First-principles data

Formula  Space group  Case  Functional  Remark  Average electron effective mass [mₑ]
CdBiAsO5  P-1, #2  -1.5% biaxial strain in the (001) plane  GGA-PBEsol  -  1.00
C6H8B2O4  P-1, #2  -  mTASK  -  2.03
2H delafossite CuAlO2  -  -  r²SCAN  -  0.72
C6H4INO2  P-1, #2  at 1.5 GPa  rVV10  -  2.71
CuAgC4N6  Amm2, #38  +2% biaxial strain in the (001) plane, other dimensions held  r²SCAN  -  0.41
BiMoN3  Ama2  -2% uniaxial strain along [100]  r²SCAN  -  0.47
C2H8N2  P2_1/c, #14  -  r²SCAN+D4  -  0.62
C5H3I2N  Fmm2  at 2 GPa  rVV10  -  0.77
MnNiTe2O8  P-3m1, #164  -  GGA-PBEsol  doubtful  4.14
GeH3BCl5NSi  P2_1/m, #11  -  HSE06+D3(BJ)  -  2.40
Dy2Si2O7  C2/m  -  HSE12  -  0.50
NaBaCoH6  F-43m  -  LDA  -  0.88